Relaxed structures from a DFT study of interstitial O near the interface of SiO2 on the polar faces of Al0.25Ga0.75N

They can include metastable forms and reference structures, such as a clean host or a free molecule. Learned potentials proposed many of the starting structures, and made any amorphous part.

A periodic cell (Al20Ga59H6N75O74Si33, charge +1, net moment 1 μB), relaxed in r2SCAN:
267
Lattice="11.4786 0 0 -0.4415 11.4701 0 0.8757 -0.6175 24.9292" pbc="T T T"
N 2.31 8.829 0.434
N 8.535 7.151 0.455
N 4.645 11.066 0.567
N 9.42 4.147 0.681
N 6.264 4.875 0.733
N 3.307 5.703 0.708
N 0.188 6.433 0.699
N 5.449 7.923 0.689
N 1.051 3.388 0.844
N 10.772 9.558 0.829
N 7.814 10.352 0.801
N 1.9 0.41 0.862
N 10.396 1.132 0.912
N 7.241 1.896 0.864
N 4.153 2.69 0.955
Ga 8.049 5.398 1.24
Ga 10.326 7.704 1.211
Ga 7.3 8.528 1.202
Ga 4.097 9.309 1.157
Ga 6.81 0.077 1.335
Ga 3.762 0.842 1.302
Ga 11.17 4.691 1.331
Al 5.034 6.141 1.334
Ga 1.942 7.022 1.26
Al 1.067 10.063 1.269
Al 0.613 1.651 1.447
Ga 9.032 2.382 1.394
Ga 2.8 3.964 1.422
Al 9.511 10.859 1.413
Ga 5.929 3.161 1.5
N 7.268 8.501 3.135
N 8.045 5.448 3.243
N 5.022 6.214 3.249
N 10.316 7.717 3.197
N 4.114 9.226 3.187
N 1.119 9.982 3.192
N 6.786 0.076 3.298
N 3.744 0.845 3.289
N 0.645 1.641 3.314
N 8.985 2.399 3.345
N 11.181 4.683 3.284
N 1.997 7.007 3.262
N 9.476 10.802 3.29
N 5.924 3.208 3.42
N 2.823 3.992 3.36
Al 5.508 8.012 3.541
Ga 10.801 9.501 3.849
Ga 1.961 0.324 3.874
Ga 10.343 1.126 3.92
Ga 4.133 2.647 3.942
Ga 1.041 3.43 3.941
Ga 9.402 4.203 3.921
Al 6.33 4.983 3.918
Al 3.278 5.742 3.906
Ga 0.186 6.471 3.867
Ga 8.561 7.218 3.858
Al 2.389 8.758 3.878
Ga 7.699 10.279 3.878
Ga 4.586 11.005 3.911
Ga 7.223 1.865 3.961
N 5.929 8.142 5.39
N 1.937 0.339 5.829
N 6.314 4.983 5.833
N 3.197 5.698 5.823
N 0.206 6.428 5.848
N 8.618 7.215 5.828
N 2.324 8.753 5.821
N 10.759 9.515 5.806
N 10.328 1.125 5.859
N 7.189 1.819 5.903
N 4.117 2.641 5.891
N 0.975 3.428 5.876
N 9.431 4.206 5.875
N 7.669 10.349 5.854
N 4.592 10.966 5.898
O 4.852 7.858 6.186
Al 1.918 6.968 6.438
Al 6.766 0.067 6.494
Ga 3.691 0.847 6.493
Ga 0.613 1.618 6.484
Ga 8.981 2.391 6.462
Ga 5.908 3.149 6.5
Ga 2.739 3.908 6.472
Al 11.175 4.686 6.46
Ga 8.091 5.464 6.531
Ga 10.368 7.731 6.466
Ga 7.442 8.558 6.53
Ga 1.004 10.048 6.475
Ga 9.46 10.812 6.455
Al 3.915 9.368 6.594
Ga 4.897 5.956 6.675
N 11.175 4.663 8.346
N 1.925 6.954 8.339
N 6.745 0.096 8.391
N 3.662 0.886 8.447
N 0.641 1.568 8.428
N 8.969 2.377 8.382
N 2.796 3.909 8.411
N 10.275 7.769 8.417
N 7.121 8.473 8.44
N 1.048 10.093 8.445
N 9.427 10.762 8.392
N 5.859 3.218 8.455
N 8.023 5.439 8.482
N 4.118 9.258 8.451
N 5.03 6.197 8.583
Ga 10.301 1.096 8.995
Ga 7.205 1.898 9.043
Al 4.107 2.672 8.969
Ga 9.412 4.156 9.034
Ga 0.112 6.455 8.969
Ga 2.324 8.742 8.998
Ga 7.649 10.286 9.026
Al 1.948 0.366 9.079
Ga 1.014 3.379 9.059
Ga 3.219 5.665 9.114
Ga 8.514 7.228 9.125
Ga 10.761 9.538 9.109
Ga 4.548 11.065 9.085
Al 6.326 4.923 9.191
Al 5.397 8.005 9.154
N 4.08 2.726 10.802
N 10.291 1.11 10.895
N 9.423 4.095 10.943
N 0.135 6.482 10.886
N 2.33 8.667 10.92
N 7.683 10.283 10.935
N 1.989 0.388 11.023
N 7.247 1.909 10.991
N 0.979 3.3 10.999
N 6.314 4.92 11.133
N 3.172 5.711 11.082
N 8.522 7.242 11.058
N 5.33 8.073 11.146
N 10.816 9.579 11.104
N 4.524 11.027 11.056
Al 1.842 6.939 11.293
Ga 11.185 4.663 11.543
Ga 6.789 0.109 11.551
Ga 3.799 1.007 11.566
Al 0.54 1.531 11.583
Al 9.014 2.361 11.578
Ga 5.813 3.071 11.612
Ga 1.165 10.06 11.637
Ga 9.421 10.828 11.579
Ga 2.731 3.869 11.696
Ga 8.16 5.402 11.687
Ga 7.203 8.535 11.705
Al 3.93 9.336 11.684
Ga 4.967 6.209 11.826
Ga 10.314 7.74 11.765
O 5.056 1.956 13.049
O 2.657 9.795 13.127
O 11.71 0.932 13.195
H 2.769 3.72 13.209
O 6.955 -0.059 13.317
O 9.31 2.121 13.267
O 11.421 5.147 13.272
H 10.527 7.851 13.278
O 8.729 5.267 13.385
O 7.516 8.908 13.469
O 4.988 6.027 13.645
O 9.089 11.023 13.751
Si 10.296 1.072 13.984
Si 7.5 10.4 14.066
Si 10.114 5.242 14.205
O 3.257 7.702 14.567
Si 5.207 2.269 14.662
Si 3.006 9.289 14.688
O 6.392 3.407 14.752
O 4.412 10.031 14.899
Si 4.122 6.369 14.965
O 3.738 2.728 15.155
O 10.168 3.992 15.219
O 2.981 5.239 15.249
O 10.124 6.553 15.188
O 10.628 1.451 15.515
O 5.61 1.012 15.576
O 6.921 10.468 15.585
O 1.158 3.229 15.693
Si 2.688 3.753 15.834
O 1.911 9.556 15.839
O 7.758 5.605 15.871
Si 5.371 10.909 15.867
Si 11.071 2.95 16.027
Si 7.122 4.092 16.047
O 5.017 6.623 16.331
Si 8.956 6.677 16.285
O 8.653 8.277 16.51
O 10.938 9.665 16.638
O 8.128 3.029 16.733
O 5.906 4.301 17.104
Si 0.978 9.399 17.175
Si 9.49 9.403 17.344
O 4.855 10.558 17.347
O 2.979 3.782 17.4
O 10.615 3.073 17.586
Si 5.573 5.79 17.649
O 8.635 10.759 17.617
O 9.461 6.182 17.742
O 1.085 7.931 17.899
Si 9.054 2.98 18.076
O 1.44 10.534 18.257
O 6.908 6.299 18.468
O 4.382 5.649 18.721
Si 3.131 4.614 18.754
O 9.897 8.924 18.843
Si 5.369 -0.46 18.9
Si 8.476 0.044 18.945
O 8.864 1.6 18.87
Si 8.411 5.791 18.915
O 1.823 5.539 18.975
O 6.902 -0.083 19.137
O 4.493 0.894 19.119
O 8.555 4.178 19.065
Si 1.382 7.067 19.265
Si 1.692 -0.366 19.78
O 3.404 3.442 19.82
O 4.455 9.725 19.789
O 2.106 1.185 19.976
O 2.598 7.817 20.019
Si 3.591 1.861 20.08
O 11.566 6.897 20.245
Si 9.958 9.852 20.184
O 11.198 10.877 20.206
O 8.883 6.514 20.276
O 8.659 10.792 20.258
Si 3.274 9.108 20.715
O 2.159 10.275 20.83
Si 10.18 7.133 21.028
O 10.032 8.721 21.319
O 4.348 1.899 21.506
O 5.801 -0.258 22.057
O 3.659 8.654 22.238
O 10.121 6.446 22.529
Si 5.265 1.155 22.58
O 5.371 4.164 23.232
O 1.557 7.313 23.238
O 6.169 8.634 23.171
O 11.502 4.27 23.283
O 2.772 4.698 23.322
O 6.473 1.917 23.363
O 10.212 1.909 23.377
O 8.803 4.106 23.376
O 7.42 6.247 23.385
O 8.237 -0.565 23.512
O 1.58 0.888 23.493
O 4.707 6.594 23.534
Si 2.705 8.379 23.535
Ga 6.051 10.381 23.49
Si 8.986 6.721 23.646
O 8.764 8.315 23.58
O 10.378 10.348 23.581
O 4.162 0.642 23.735
Ga 7.045 3.694 23.707
Ga 1.212 5.567 23.664
O 2.017 9.862 23.672
Si 10.23 3.455 23.788
Si 4.222 5.061 23.829
Si 6.173 7.225 23.827
Ga 11.311 0.593 23.853
Si 2.743 -0.056 24.026
Si 8.901 9.863 23.955
H 1.956 2.76 24.748
H 11.596 9.033 24.736
H 8.075 1.255 24.767
H 5.122 2.113 24.87

A periodic cell (Al20Ga59H6N75O74Si33, charge +2), relaxed in r2SCAN:
267
Lattice="11.4786 0 0 -0.4415 11.4701 0 0.8757 -0.6175 24.9292" pbc="T T T"
N 2.278 8.824 0.426
N 8.476 7.155 0.472
N 4.61 11.046 0.564
N 9.389 4.133 0.667
N 6.224 4.874 0.744
N 3.273 5.7 0.714
N 0.132 6.428 0.678
N 5.403 7.911 0.679
N 1.864 0.398 0.849
N 7.215 1.88 0.846
N 1.007 3.372 0.819
N 10.736 9.542 0.834
N 7.769 10.302 0.832
N 10.357 1.112 0.914
N 4.117 2.672 0.92
Ga 8.022 5.385 1.212
Ga 1.887 7.024 1.216
Ga 10.271 7.694 1.203
Ga 4.069 9.29 1.163
Ga 6.777 0.062 1.316
Ga 3.727 0.826 1.271
Ga 11.137 4.682 1.307
Al 5.001 6.152 1.343
Ga 7.21 8.496 1.266
Al 1.032 10.053 1.252
Al 0.575 1.635 1.429
Ga 9.001 2.371 1.38
Ga 2.761 3.94 1.369
Al 9.47 10.837 1.412
Ga 5.894 3.137 1.457
N 8.036 5.438 3.216
N 1.935 7.018 3.214
N 10.25 7.714 3.2
N 7.144 8.472 3.245
N 4.084 9.225 3.198
N 1.084 9.975 3.185
N 6.763 0.073 3.284
N 3.712 0.84 3.265
N 0.611 1.627 3.303
N 8.963 2.393 3.336
N 2.784 3.961 3.311
N 11.157 4.678 3.267
N 4.987 6.211 3.289
N 9.431 10.781 3.297
N 5.897 3.176 3.379
Al 5.402 8.008 3.743
Al 6.335 4.934 3.837
Al 3.187 5.723 3.792
Ga 0.135 6.474 3.838
Al 2.362 8.755 3.847
Ga 10.77 9.491 3.84
Ga 1.936 0.316 3.851
Ga 10.312 1.111 3.902
Ga 7.203 1.855 3.939
Ga 4.108 2.637 3.903
Ga 1.01 3.415 3.91
Ga 9.385 4.195 3.901
Ga 8.499 7.207 3.863
Ga 7.652 10.267 3.88
Ga 4.561 11.02 3.888
N 3.131 5.728 5.692
O 5.366 8.063 5.67
N 1.936 0.329 5.811
N 10.31 1.103 5.848
N 6.344 4.94 5.753
N 0.158 6.45 5.832
N 8.488 7.233 5.843
N 2.416 8.726 5.798
N 10.77 9.502 5.802
N 7.191 1.826 5.889
N 4.113 2.647 5.863
N 0.975 3.429 5.857
N 9.431 4.21 5.866
N 7.607 10.295 5.858
N 4.599 10.991 5.873
Ga 4.919 6.109 6.126
Ga 8.981 2.388 6.445
Ga 2.754 3.925 6.404
Al 11.176 4.693 6.434
Al 1.893 6.987 6.376
Ga 9.438 10.78 6.435
Al 6.759 0.082 6.477
Ga 3.691 0.837 6.467
Ga 0.607 1.605 6.451
Ga 5.899 3.152 6.474
Ga 8.078 5.445 6.52
Ga 10.295 7.74 6.451
Ga 7.264 8.536 6.53
Al 4.105 9.283 6.474
Ga 1.049 10.027 6.452
N 4.914 6.724 7.939
N 11.214 4.677 8.329
N 1.922 6.986 8.29
N 6.768 0.101 8.377
N 3.667 0.921 8.425
N 0.655 1.569 8.402
N 8.995 2.382 8.372
N 5.892 3.189 8.438
N 2.826 3.914 8.358
N 10.259 7.779 8.408
N 4.166 9.323 8.393
N 1.069 10.093 8.424
N 9.448 10.768 8.374
N 8.066 5.423 8.484
N 7.128 8.505 8.463
Ga 10.321 1.093 8.98
Ga 7.243 1.866 9.036
Al 4.138 2.681 8.961
Ga 1.013 3.356 9.038
Ga 9.473 4.146 9.029
N 5.459 6.237 8.967
Ga 0.087 6.483 8.961
Ga 2.384 8.784 8.96
Ga 7.683 10.307 9.021
Al 1.966 0.372 9.055
Ga 2.948 5.61 9.12
Ga 8.508 7.239 9.135
Ga 10.781 9.548 9.095
Ga 4.553 11.11 9.056
Al 6.517 4.723 9.305
Al 5.429 8.176 9.254
N 4.115 2.754 10.796
N 10.319 1.123 10.88
N 9.466 4.109 10.938
N 0.178 6.504 10.876
N 2.373 8.704 10.895
N 7.713 10.298 10.93
N 2.009 0.407 11.001
N 7.277 1.917 10.986
N 1.02 3.319 10.981
N 3.211 5.752 11.01
N 4.542 11.059 11.035
N 8.537 7.251 11.065
N 10.838 9.592 11.092
N 6.376 4.881 11.206
N 5.342 8.151 11.224
Al 1.874 6.994 11.309
Ga 6.811 0.115 11.545
Ga 3.814 1.027 11.552
Al 0.565 1.544 11.572
Al 9.047 2.37 11.573
Ga 11.226 4.681 11.55
Ga 1.184 10.082 11.623
Ga 9.447 10.847 11.589
Ga 5.844 3.053 11.676
Ga 2.773 3.885 11.682
Ga 8.214 5.414 11.722
Ga 7.239 8.564 11.737
Al 3.94 9.393 11.731
Ga 5.03 6.241 11.814
Ga 10.337 7.761 11.766
O 5.06 1.946 13.054
O 2.654 9.821 13.128
O 11.735 0.947 13.183
H 2.82 3.856 13.198
O 6.967 -0.068 13.308
O 9.342 2.14 13.259
O 11.479 5.173 13.273
H 10.564 7.857 13.277
O 8.796 5.282 13.399
O 7.576 8.92 13.489
O 4.971 6.014 13.619
O 9.11 11.046 13.737
Si 10.325 1.091 13.982
Si 7.524 10.416 14.076
Si 10.178 5.258 14.224
O 3.265 7.711 14.523
Si 5.218 2.276 14.672
O 6.413 3.405 14.737
Si 3.009 9.296 14.693
O 4.42 10.035 14.892
Si 4.121 6.374 14.95
O 3.749 2.752 15.138
O 10.215 3.997 15.216
O 2.976 5.253 15.241
O 10.171 6.564 15.207
O 10.652 1.454 15.514
O 5.612 1.015 15.579
O 6.93 10.484 15.586
O 1.181 3.221 15.703
Si 2.701 3.766 15.84
O 1.918 9.543 15.846
O 7.79 5.608 15.852
Si 5.376 10.912 15.871
Si 11.095 2.948 16.041
Si 7.144 4.1 16.035
O 5.024 6.631 16.306
Si 8.982 6.681 16.288
O 8.667 8.278 16.507
O 10.944 9.667 16.64
O 8.148 3.034 16.721
O 5.918 4.314 17.078
Si 0.979 9.394 17.184
Si 9.497 9.404 17.349
O 4.858 10.556 17.346
O 3.004 3.798 17.399
O 10.625 3.071 17.593
Si 5.584 5.801 17.633
O 8.638 10.756 17.62
O 9.476 6.181 17.746
O 1.078 7.928 17.91
Si 9.06 2.98 18.076
O 1.444 10.533 18.259
O 6.92 6.308 18.448
O 4.396 5.665 18.708
Si 3.147 4.628 18.757
O 9.902 8.921 18.848
Si 5.37 -0.459 18.902
Si 8.478 0.042 18.948
O 8.866 1.599 18.865
Si 8.417 5.793 18.913
O 1.835 5.545 18.984
O 6.903 -0.083 19.137
O 4.493 0.895 19.115
O 8.554 4.179 19.059
Si 1.376 7.066 19.28
Si 1.691 -0.356 19.777
O 3.421 3.451 19.817
O 4.454 9.724 19.787
O 2.098 1.2 19.955
O 2.583 7.83 20.033
Si 3.586 1.866 20.069
Si 9.96 9.848 20.189
O 11.2 10.875 20.212
O 8.88 6.511 20.281
O 11.563 6.882 20.263
O 8.662 10.79 20.261
Si 3.268 9.122 20.717
O 2.167 10.303 20.834
Si 10.173 7.127 21.04
O 10.034 8.718 21.326
O 4.327 1.894 21.504
O 5.796 -0.262 22.044
O 3.643 8.673 22.246
O 10.099 6.442 22.548
Si 5.241 1.142 22.571
O 5.333 4.157 23.233
O 1.541 7.295 23.22
O 6.142 8.619 23.153
O 11.471 4.242 23.264
O 2.733 4.681 23.341
O 6.436 1.911 23.369
O 10.168 1.885 23.374
O 8.769 4.095 23.381
O 7.383 6.227 23.385
O 1.538 0.873 23.487
O 4.666 6.588 23.527
Si 2.675 8.372 23.524
Ga 6.014 10.361 23.48
O 8.199 -0.579 23.561
Ga 1.165 5.556 23.637
O 8.714 8.303 23.566
O 10.336 10.32 23.619
O 4.13 0.605 23.714
Ga 7.008 3.693 23.694
Si 8.944 6.716 23.65
O 1.959 9.842 23.672
Ga 11.271 0.57 23.847
Si 10.196 3.433 23.773
Si 4.187 5.056 23.828
Si 6.137 7.213 23.815
Si 2.703 -0.075 24.008
Si 8.858 9.833 23.98
H 8.061 1.231 24.748
H 1.898 2.738 24.721
H 11.556 9.022 24.741
H 5.098 2.091 24.835

A periodic cell (Al20Ga59H6N75O74Si33, charge +2, net moment 2 μB), relaxed in r2SCAN:
267
Lattice="11.4786 0 0 -0.4415 11.4701 0 0.8757 -0.6175 24.9292" pbc="T T T"
N 2.304 8.846 0.432
N 8.494 7.178 0.475
N 4.632 11.078 0.551
N 9.402 4.162 0.675
N 6.246 4.904 0.735
N 3.294 5.735 0.73
N 0.16 6.459 0.701
N 5.431 7.939 0.663
N 1.885 0.441 0.843
N 7.229 1.915 0.846
N 1.037 3.408 0.83
N 10.75 9.572 0.814
N 7.79 10.33 0.825
N 10.378 1.141 0.907
N 4.139 2.714 0.934
Ga 8.034 5.414 1.231
Ga 1.918 7.052 1.228
Ga 10.284 7.727 1.194
Ga 4.111 9.317 1.159
Al 1.046 10.092 1.215
Ga 6.8 0.093 1.307
Ga 3.752 0.86 1.257
Ga 11.152 4.705 1.302
Al 5.033 6.188 1.343
Ga 7.226 8.524 1.275
Al 0.593 1.67 1.425
Ga 9.018 2.395 1.377
Ga 2.787 3.98 1.396
Al 9.488 10.866 1.406
Ga 5.919 3.18 1.474
N 1.093 10.021 3.145
N 8.039 5.464 3.238
N 10.269 7.743 3.188
N 7.166 8.496 3.242
N 4.135 9.252 3.172
N 6.79 0.106 3.272
N 3.735 0.873 3.253
N 0.628 1.669 3.299
N 8.981 2.416 3.332
N 11.169 4.696 3.262
N 5.012 6.233 3.269
N 1.976 7.039 3.289
N 9.452 10.809 3.29
N 5.918 3.221 3.398
N 2.813 4.012 3.358
Ga 1.955 0.356 3.829
Al 3.277 5.758 3.797
Ga 0.13 6.489 3.804
Al 5.432 8.01 3.826
Al 2.403 8.84 3.78
Ga 10.789 9.519 3.825
Ga 10.329 1.135 3.9
Ga 7.22 1.884 3.938
Ga 4.137 2.66 3.905
Ga 1.027 3.45 3.915
Ga 9.39 4.217 3.898
Al 6.328 4.987 3.896
Ga 8.517 7.238 3.872
Ga 7.67 10.289 3.882
Ga 4.591 11.048 3.869
O 3.208 5.803 5.729
N 2.44 8.845 5.688
N 1.948 0.381 5.79
N 10.328 1.122 5.847
N 6.311 4.991 5.812
N 0.194 6.46 5.809
N 8.536 7.257 5.843
N 5.409 8.029 5.765
N 10.789 9.518 5.791
N 4.623 11.041 5.849
N 7.201 1.857 5.884
N 4.129 2.677 5.862
N 1 3.475 5.866
N 9.448 4.226 5.858
N 7.633 10.319 5.855
Al 1.915 7.108 6.074
Ga 3.713 0.843 6.449
Ga 8.99 2.403 6.437
Al 11.181 4.716 6.44
Al 4.163 9.302 6.405
Ga 1.056 10.08 6.408
Ga 9.443 10.787 6.432
Al 6.785 0.106 6.462
Ga 0.612 1.63 6.458
Ga 5.917 3.19 6.483
Ga 2.761 3.863 6.47
Ga 8.101 5.473 6.505
Ga 5.113 6.295 6.542
Ga 10.318 7.759 6.45
Ga 7.197 8.529 6.483
N 2.072 7.367 7.931
N 11.151 4.63 8.332
N 4.242 9.28 8.33
N 6.792 0.115 8.364
N 3.69 0.869 8.412
N 0.651 1.6 8.405
N 8.981 2.361 8.36
N 5.882 3.226 8.442
N 2.837 3.859 8.382
N 10.28 7.773 8.411
N 1.046 10.173 8.384
N 9.455 10.753 8.373
N 8.053 5.444 8.465
N 5.061 6.231 8.512
N 7.125 8.48 8.453
N 1.843 6.504 8.835
Al 4.158 2.615 8.949
Ga 2.461 9.052 8.929
Ga 10.316 1.086 8.976
Ga 7.227 1.898 9.032
Ga 9.387 4.112 9.032
Ga 7.678 10.284 9.005
Ga 4.615 11.08 9.037
Al 1.96 0.419 9.057
Ga 1.018 3.384 9.066
Ga 11.301 6.347 9.118
Ga 8.485 7.255 9.118
Ga 10.79 9.545 9.103
Al 6.371 4.93 9.156
Al 5.423 8.021 9.175
Ga 3.488 5.417 9.256
N 4.095 2.723 10.78
N 2.37 8.674 10.786
N 10.31 1.102 10.876
N 9.437 4.083 10.939
N 7.708 10.28 10.919
N 2.012 0.382 11.001
N 7.262 1.904 10.978
N 0.997 3.298 10.999
N 11.578 6.471 10.976
N 4.542 11.01 11.018
N 6.329 4.923 11.107
N 3.238 5.663 11.143
Al 1.878 6.913 11.051
N 8.533 7.239 11.053
N 10.843 9.565 11.097
N 5.338 8.062 11.15
Ga 6.809 0.098 11.535
Ga 3.827 0.998 11.553
Al 0.556 1.512 11.577
Al 9.029 2.344 11.575
Ga 5.833 3.068 11.602
Ga 11.187 4.622 11.611
Ga 1.192 10.041 11.621
Ga 9.443 10.823 11.583
Ga 2.743 3.828 11.744
Ga 8.177 5.4 11.684
Ga 7.217 8.539 11.697
Al 3.94 9.318 11.665
Ga 10.302 7.753 11.829
Ga 5.014 6.206 11.886
O 5.061 1.957 13.033
O 2.634 9.709 13.071
O 11.72 0.886 13.176
H 2.756 3.605 13.242
O 6.961 -0.061 13.299
O 9.344 2.107 13.256
O 11.431 5.085 13.327
H 10.458 7.898 13.341
O 8.745 5.256 13.377
O 7.511 8.901 13.459
O 5.048 6.014 13.687
O 9.088 11.009 13.741
Si 10.315 1.048 13.983
Si 7.491 10.391 14.062
Si 10.108 5.21 14.238
O 3.307 7.695 14.578
Si 5.206 2.269 14.658
Si 2.991 9.266 14.673
O 6.39 3.403 14.753
O 4.36 10.084 14.846
Si 4.149 6.355 14.991
O 3.731 2.714 15.144
O 10.14 3.957 15.243
O 2.999 5.225 15.23
O 10.123 6.526 15.206
O 10.654 1.427 15.508
O 5.621 1.014 15.566
O 6.886 10.443 15.568
O 1.154 3.231 15.695
Si 2.689 3.747 15.832
O 1.879 9.525 15.806
Si 5.341 10.907 15.848
O 7.76 5.579 15.877
Si 11.073 2.928 16.04
Si 7.119 4.071 16.063
Si 8.95 6.655 16.301
O 5.024 6.606 16.364
O 8.636 8.254 16.504
O 10.917 9.643 16.626
O 8.121 3.002 16.746
O 5.903 4.279 17.118
Si 0.958 9.383 17.159
Si 9.472 9.382 17.339
O 4.81 10.545 17.319
O 2.991 3.781 17.392
O 10.614 3.034 17.596
O 8.617 10.738 17.605
Si 5.575 5.765 17.681
O 9.459 6.167 17.758
O 1.069 7.923 17.898
Si 9.051 2.951 18.088
O 1.424 10.527 18.231
O 6.912 6.27 18.494
O 4.381 5.628 18.748
Si 3.119 4.606 18.755
O 9.875 8.897 18.836
Si 5.339 -0.464 18.873
Si 8.453 0.019 18.935
O 8.856 1.572 18.88
Si 8.418 5.766 18.936
O 1.809 5.531 18.955
O 6.876 -0.097 19.097
O 4.471 0.894 19.095
O 8.565 4.153 19.077
Si 1.371 7.056 19.262
Si 1.663 -0.38 19.756
O 3.363 3.43 19.819
O 4.425 9.73 19.773
O 2.087 1.166 19.966
O 2.597 7.795 20.011
Si 3.567 1.85 20.066
Si 9.934 9.833 20.171
O 8.621 10.755 20.249
O 11.163 10.874 20.17
O 8.891 6.486 20.3
O 11.569 6.884 20.26
Si 3.25 9.103 20.696
O 2.114 10.249 20.811
Si 10.183 7.124 21.043
O 10.033 8.716 21.318
O 4.334 1.896 21.488
O 5.806 -0.242 22.041
O 3.643 8.672 22.226
Si 5.262 1.168 22.561
O 10.123 6.459 22.56
O 6.151 8.642 23.136
O 1.547 7.326 23.236
O 5.343 4.172 23.252
O 11.496 4.267 23.286
O 6.462 1.939 23.35
O 10.188 1.914 23.38
O 8.79 4.122 23.377
O 2.749 4.709 23.358
O 7.402 6.248 23.374
O 1.557 0.896 23.474
O 4.685 6.61 23.528
Si 2.699 8.389 23.523
Ga 6.037 10.385 23.471
O 8.221 -0.556 23.552
Ga 1.183 5.586 23.65
O 8.73 8.323 23.566
O 10.355 10.344 23.606
O 4.153 0.65 23.718
Ga 7.029 3.718 23.694
Si 8.961 6.735 23.654
O 2.005 9.869 23.687
Ga 11.29 0.594 23.839
Si 10.213 3.461 23.78
Si 4.204 5.083 23.839
Si 6.16 7.239 23.806
Si 2.728 -0.037 24.005
Si 8.877 9.855 23.974
H 8.067 1.275 24.748
H 1.946 2.782 24.732
H 11.555 9.048 24.722
H 5.111 2.149 24.848
